DFT results

With r²SCAN+U, we obtain for FeAlBO₄ (space group Pnma) a reaction energy for O₂ evolution of 6.18 eV per molecule and a mass of O₂ liberated in step 1 per unit mass of starting material of 6.8 %.
Calculations on SrMg₂Pt (space group Cmcm) with r²SCAN yield a G of 22 GPa and an E-modulus of 57 GPa.
With r²SCAN, we obtain for the (311) FrRaHgSb surface (space group F4̄3m) (remark: perhaps lowered by a distortion) a surface energy γ of 0.3 J/m^2.
Calculations on the (100) Pd₃RhSe₄ surface (space group P2/m) with r²SCAN yield a surface energy γ of 0.5 J/m^2.
With r²SCAN, we obtain for V₄MnFe₂ (space group I4/mmm) a magnetic moment of 0.0 μB per atom.
Calculations on LaCu₂InO₅ (space group P2₁/m) with r²SCAN yield a calculated VBM–CBM gap of 1.4 eV.
Calculations on ErCrCoSi2 (space group P4/nmm) with GGA-PBEsol yield a formation enthalpy of -0.7 eV atom⁻¹.
Calculations on MgNiAl₅ (space group P4/mmm) with r²SCAN yield a magnetic moment of 0.0 μB per atom.